DFT results

When a substitutional zinc impurity at the gallium site in hexagonal InGaS2 (space group P-6m2, #187) (1/8 substitution) is calculated with PBE+D3(BJ), the lattice constant a is 3.748 Å, the lattice constant c is 15.43 Å and the change in volume per atom is -1.118 %.
When orthorhombic Ga3Al2P2As3 (space group Imm2, #44) is calculated with HSE06@PBE, the computed smallest direct gap is 2.025 eV.